Simulation summary

Crystal	Symmetry	Method	Mass density [g/cc]	ΔE vs. competing phases [meV per atom]	E$_{coh}$ [eV per atom]	Fermi-level density of states [per eV per atom]
CuSbS	Pnma, No. 62	r2SCAN meta-GGA	5.36	39	3.33	0.01